Calculated properties

crystal  system  method  remark  result
amorphous Ga-Zn oxide (Ga:Zn = 5:1)  O atom (bonded to 3 Ga; to 3 Ga and 1 Zn without the defect; 3.82 Å from the defect) at interstitial H (charge +1; as a hydroxyl; nearest metals Ga at 2.3 Å, Zn at 2.4 Å, Zn at 2.8 Å, Ga at 3.0 Å and Ga at 3.3 Å)  LAK on r2SCAN geometries  such values missed their lab check; a learned potential made the glass  ¹⁷O quadrupolar coupling constant C_Q 4.25 MHz
amorphous InGaZnO4 of low density (5.24 g/cm³)  O atom (bonded to 1 In, 1 Ga and 1 Zn; 3.43 Å from the defect) at an O vacancy (charge +2; the missing O was bonded to 1 In, 1 Ga and 1 Zn; nearest metals Zn at 1.8 Å, In at 2.3 Å, Ga at 2.5 Å, Ga at 3.5 Å and In at 4.0 Å)  HSE06 on r2SCAN geometries  such values missed their lab check; a learned potential made the glass; includes a lasting rearrangement of the glass  ¹⁷O quadrupolar coupling constant C_Q 5.84 MHz
Ga2O3 in the amorphous phase  O atom (bonded to 3 Ga; 1.86 Å from the defect) at interstitial H (charge +1; as a hydroxyl; nearest metals Ga at 2.5 Å, Ga at 2.5 Å, Ga at 2.7 Å, Ga at 2.9 Å and Ga at 3.1 Å)  LAK on r2SCAN geometries  such values missed their lab check; a learned potential made the glass; the sign means little, as η is near 1  ¹⁷O quadrupolar coupling constant C_Q -2.44 MHz
amorphous In-Zn-O with In:Zn = 1:3  O atom (bonded to 1 In and 3 Zn; 3.57 Å from the defect) at interstitial H (charge +1; as a hydroxyl; nearest metals Zn at 2.2 Å, Zn at 2.3 Å, Zn at 2.5 Å, Zn at 2.7 Å and Zn at 2.7 Å)  HSE06 on r2SCAN geometries  such values missed their lab check; a learned potential made the glass  ¹⁷O quadrupolar coupling constant C_Q 0.83 MHz
amorphous In-Zn-O with In:Zn = 2:1  O atom (bonded to 4 In at 2.08 to 2.25 Å), defect-free, quenched sample 8  DFT (r2SCAN)  such values missed their lab check; a learned potential made the glass  ¹⁷O quadrupolar coupling constant C_Q -1.73 MHz; electric field gradient asymmetry parameter 0.37
amorphous In-Ga-Zn oxide (In:Ga:Zn = 3:1:2)  O atom (bonded to 3 In and 1 Ga; 2.91 Å from the defect) at interstitial H (charge -1; as H on metal; nearest metals Ga at 1.7 Å, In at 1.9 Å, In at 2.3 Å, Zn at 3.2 Å and Ga at 3.5 Å)  LAK on r2SCAN geometries  such values missed their lab check; a learned potential made the glass; usually not the lowest form at this charge; the sign means little, as η is near 1  ¹⁷O quadrupolar coupling constant C_Q 2.46 MHz
amorphous In-Ga-Zn oxide (In:Ga:Zn = 10:1:1)  O atom (bonded to 4 In; 3.35 Å from the defect) at an O vacancy (charge 0; the missing O was bonded to 3 In and 1 Ga; nearest metals Ga at 1.7 Å, In at 1.9 Å, In at 2.4 Å, In at 2.9 Å and In at 3.5 Å)  DFT (r2SCAN)  such values missed their lab check; a learned potential made the glass; the sign means little, as η is near 1  ¹⁷O quadrupolar coupling constant C_Q -2.51 MHz; electric field gradient asymmetry parameter 0.96
amorphous In-Ga-O with In:Ga = 1:2  O atom (bonded to 1 In and 2 Ga; 3.76 Å from the defect) at an O vacancy (charge 0; the missing O was bonded to 2 In and 1 Ga; nearest metals Ga at 1.6 Å, In at 1.7 Å, In at 2.7 Å, In at 2.9 Å and Ga at 3.4 Å)  LAK on r2SCAN geometries  such values missed their lab check; a learned potential made the glass  ¹⁷O quadrupolar coupling constant C_Q 4.93 MHz
a-InGaZnO (In:Ga:Zn = 4:1:1)  O atom (bonded to 3 In; 3.98 Å from the defect) at interstitial H (charge -1; as H on metal; nearest metals In at 1.8 Å, In at 3.1 Å, In at 3.4 Å, In at 3.5 Å and In at 3.5 Å)  LAK on r2SCAN geometries  such values missed their lab check; a learned potential made the glass; usually not the lowest form at this charge  ¹⁷O quadrupolar coupling constant C_Q 4.65 MHz
amorphous In-Ga-Zn oxide (In:Ga:Zn = 2:3:1)  O atom (neighbours Zn at 1.93 Å (which has 4 O), In at 2.10 Å (5 O), In at 2.16 Å (5 O); 2.26 Å from the defect) at an O vacancy holding one H (charge +1; as H on metal; the missing O was bonded to 2 In and 1 Ga; nearest metals Ga at 1.9 Å, In at 1.9 Å, In at 2.5 Å, Ga at 2.9 Å and Zn at 3.0 Å)  LAK on r2SCAN geometries  such values missed their lab check; a learned potential made the glass  ¹⁷O quadrupolar coupling constant C_Q 2.87 MHz; electric field gradient asymmetry parameter 0.69
amorphous In-Ga-O with In:Ga = 2:1  O atom (bonded to 2 In and 2 Ga; 2.51 Å from the defect) at an O vacancy holding one H (charge +1; as H on metal; the missing O was bonded to 2 In and 2 Ga; nearest metals In at 1.9 Å, Ga at 2.0 Å, In at 2.1 Å, Ga at 2.9 Å and Ga at 3.6 Å)  HSE06 on r2SCAN geometries  such values missed their lab check; a learned potential made the glass; includes a lasting rearrangement of the glass  ¹⁷O quadrupolar coupling constant C_Q 1.08 MHz
a-InGaZnO (In:Ga:Zn = 1:4:1)  O atom (bonded to 1 In and 2 Ga; 2.44 Å from the defect) at an O vacancy holding one H (charge +1; as H on metal; the missing O was bonded to 2 Ga and 1 Zn; nearest metals Ga at 1.7 Å, Ga at 2.2 Å, Zn at 2.7 Å, Ga at 2.9 Å and Ga at 3.5 Å)  LAK on r2SCAN geometries  such values missed their lab check; a learned potential made the glass  ¹⁷O quadrupolar coupling constant C_Q 4.56 MHz
a-InGaZnO (In:Ga:Zn = 1:2:1)  O atom (bonded to 1 In, 1 Ga and 1 Zn at 1.81 to 2.48 Å), defect-free, quenched sample 6  HSE06 on r2SCAN geometries  such values missed their lab check; a learned potential made the glass  ¹⁷O quadrupolar coupling constant C_Q -4.76 MHz
amorphous Ga-Zn-O with Ga:Zn = 2:1  O atom (bonded to 2 Ga and 1 Zn; 3.57 Å from the defect) at an O vacancy holding one H (charge -1; as H on metal; the missing O was bonded to 2 Ga and 1 Zn; nearest metals Ga at 1.4 Å, Zn at 1.8 Å, Ga at 2.2 Å, Ga at 3.1 Å and Ga at 3.2 Å)  DFT (r2SCAN)  such values missed their lab check; a learned potential made the glass; metals trap two of the electrons; the sign means little, as η is near 1  ¹⁷O quadrupolar coupling constant C_Q -4.19 MHz; electric field gradient asymmetry parameter 0.95
a-InGaZnO (In:Ga:Zn = 2:1:1)  O atom (bonded to 1 In, 2 Ga and 1 Zn at 1.89 to 2.36 Å), defect-free, quenched sample 8  HSE06 on r2SCAN geometries  such values missed their lab check; a learned potential made the glass  ¹⁷O quadrupolar coupling constant C_Q -3.56 MHz
amorphous In-Zn-O with In:Zn = 5:1  O atom (bonded to 3 In; 3.42 Å from the defect) at interstitial H (charge -1; as a hydroxyl; nearest metals In at 2.6 Å, In at 3.0 Å, In at 3.0 Å, In at 3.3 Å and In at 3.3 Å)  LAK on r2SCAN geometries  such values missed their lab check; a learned potential made the glass; the structure isn't a minimum in HSE06; it may ionize in a larger cell; metals trap two of the electrons, and in HSE06 such forms are almost never as stable as charge +1; includes a lasting rearrangement of the glass  ¹⁷O quadrupolar coupling constant C_Q 5.47 MHz
amorphous In-Ga-O with In:Ga = 1:1  O atom (bonded to 1 In and 2 Ga; 3.03 Å from the defect) at an O vacancy holding two H (charge 0; as two H on metals; the missing O was bonded to 3 Ga; nearest metals Ga at 1.6 Å, Ga at 2.1 Å, Ga at 2.4 Å, In at 3.3 Å and Ga at 3.4 Å)  LAK on r2SCAN geometries  such values missed their lab check; a learned potential made the glass; includes a lasting rearrangement of the glass  ¹⁷O quadrupolar coupling constant C_Q 4.62 MHz
amorphous Ga-Zn-O with Ga:Zn = 1:5  O atom (bonded to 4 Zn; 3.11 Å from the defect) at interstitial H (charge -1; as a hydroxyl; nearest metals Zn at 2.4 Å, Zn at 2.4 Å, Zn at 2.5 Å, Ga at 2.6 Å and Zn at 2.8 Å)  DFT (r2SCAN)  such values missed their lab check; a learned potential made the glass; metals trap two of the electrons, and in HSE06 such forms are almost never as stable as charge +1  ¹⁷O quadrupolar coupling constant C_Q 2.66 MHz; electric field gradient asymmetry parameter 0.58
amorphous In-Zn oxide (In:Zn = 1:2)  O atom (bonded to 4 In; 2.63 Å from the defect) at an O vacancy holding one H (charge -1; as H on metal; the missing O was bonded to 2 In and 2 Zn; nearest metals Zn at 1.9 Å, In at 2.1 Å, In at 2.3 Å, Zn at 2.7 Å and Zn at 3.2 Å)  LAK on r2SCAN geometries  such values missed their lab check; a learned potential made the glass; it may ionize in a larger cell; metals trap two of the electrons, and in HSE06 such forms are almost never as stable as charge +1  ¹⁷O quadrupolar coupling constant C_Q 2.22 MHz
amorphous In-Ga-O with In:Ga = 1:5  O atom (bonded to 1 In and 2 Ga; 2.37 Å from the defect) at an O vacancy (charge +2; the missing O was bonded to 3 Ga; nearest metals Ga at 1.6 Å, Ga at 2.4 Å, Ga at 3.1 Å, In at 3.3 Å and Ga at 3.6 Å)  LAK on r2SCAN geometries  such values missed their lab check; a learned potential made the glass; includes a lasting rearrangement of the glass  ¹⁷O quadrupolar coupling constant C_Q -4.18 MHz
amorphous In-Ga-Zn oxide (In:Ga:Zn = 3:1:1)  O atom (bonded to 3 In and 1 Zn; 3.88 Å from the defect) at an O vacancy (charge +2; the missing O was bonded to 4 In; nearest metals In at 2.2 Å, In at 2.4 Å, In at 2.5 Å, In at 2.8 Å and Zn at 3.3 Å)  DFT (r2SCAN)  such values missed their lab check; a learned potential made the glass; includes a lasting rearrangement of the glass  ¹⁷O quadrupolar coupling constant C_Q -3.16 MHz; electric field gradient asymmetry parameter 0.57
amorphous Ga-Zn-O with Ga:Zn = 1:1  O atom (neighbours Ga at 1.84 Å (which has 4 O), Zn at 1.99 Å (3 O), Ga at 2.17 Å (5 O), Zn at 2.24 Å (3 O); 2.89 Å from the defect) at an O vacancy holding one H (charge -1; as H on metal; the missing O was bonded to 1 Ga and 2 Zn; nearest metals Ga at 1.7 Å, Zn at 2.0 Å, Zn at 2.3 Å, Zn at 2.8 Å and Ga at 3.6 Å)  DFT (r2SCAN)  such values missed their lab check; a learned potential made the glass; it may ionize in a larger cell; metals trap two of the electrons; the sign means little, as η is near 1  ¹⁷O quadrupolar coupling constant C_Q -1.95 MHz; electric field gradient asymmetry parameter 0.93
amorphous In-Ga-Zn oxide (In:Ga:Zn = 3:2:1)  O atom (bonded to 2 In and 1 Ga; 3.01 Å from the defect) at an O vacancy (charge 0; the missing O was bonded to 2 In, 1 Ga and 1 Zn; nearest metals Zn at 1.5 Å, Ga at 1.7 Å, In at 2.2 Å, In at 2.7 Å and In at 3.2 Å)  LAK on r2SCAN geometries  such values missed their lab check; a learned potential made the glass  ¹⁷O quadrupolar coupling constant C_Q 2.84 MHz
amorphous In-Ga-Zn oxide (In:Ga:Zn = 1:1:4)  O atom (bonded to 1 Ga and 3 Zn; 2.97 Å from the defect) at interstitial H (charge -1; as a hydroxyl; nearest metals Zn at 2.5 Å, In at 2.6 Å, Zn at 2.9 Å, In at 2.9 Å and Zn at 3.4 Å)  HSE06 on r2SCAN geometries  such values missed their lab check; a learned potential made the glass; metals trap two of the electrons, and in HSE06 such forms are almost never as stable as charge +1; includes a lasting rearrangement of the glass  ¹⁷O quadrupolar coupling constant C_Q 3.02 MHz
In2O3 in the amorphous phase  O atom (bonded to 4 In at 2.16 to 2.36 Å), defect-free, quenched sample 6  DFT (r2SCAN)  such values missed their lab check; a learned potential made the glass  ¹⁷O quadrupolar coupling constant C_Q -2.75 MHz; electric field gradient asymmetry parameter 0.63
amorphous In-Ga-O with In:Ga = 3:1  O atom (bonded to 3 In; 2.53 Å from the defect) at an O vacancy holding one H (charge +1; as H on metal; the missing O was bonded to 3 In and 1 Ga; nearest metals In at 2.1 Å, Ga at 2.2 Å, In at 2.2 Å, In at 2.5 Å and In at 3.4 Å)  HSE06 on r2SCAN geometries  such values missed their lab check; a learned potential made the glass  ¹⁷O quadrupolar coupling constant C_Q 6.04 MHz
amorphous In-Zn-O with In:Zn = 1:5  O atom (bonded to 4 Zn; 3.63 Å from the defect) at an O vacancy (charge 0; the missing O was bonded to 4 Zn; nearest metals Zn at 1.7 Å, Zn at 1.8 Å, Zn at 1.9 Å, Zn at 2.1 Å and Zn at 3.2 Å)  DFT (r2SCAN)  such values missed their lab check; a learned potential made the glass; it may ionize in a larger cell; the sign means little, as η is near 1  ¹⁷O quadrupolar coupling constant C_Q -2.67 MHz; electric field gradient asymmetry parameter 0.96
a-InGaZnO (In:Ga:Zn = 2:1:3)  O atom (bonded to 1 In, 1 Ga and 1 Zn; 3.01 Å from the defect) at an O vacancy holding one H (charge +1; as H on metal; the missing O was bonded to 1 Ga and 2 Zn; nearest metals Ga at 1.8 Å, Zn at 1.9 Å, Zn at 2.1 Å, Zn at 2.9 Å and Ga at 3.3 Å)  DFT (r2SCAN)  such values missed their lab check; a learned potential made the glass  ¹⁷O quadrupolar coupling constant C_Q 3.08 MHz; electric field gradient asymmetry parameter 0.61
a-InGaZnO (In:Ga:Zn = 1:3:6)  O atom (bonded to 3 Zn; 3.21 Å from the defect) at an O vacancy (charge +2; the missing O was bonded to 4 Zn; nearest metals Zn at 2.4 Å, Zn at 2.8 Å, Zn at 3.0 Å, Zn at 3.1 Å and Ga at 3.6 Å)  LAK on r2SCAN geometries  such values missed their lab check; a learned potential made the glass; includes a lasting rearrangement of the glass  ¹⁷O quadrupolar coupling constant C_Q 5.03 MHz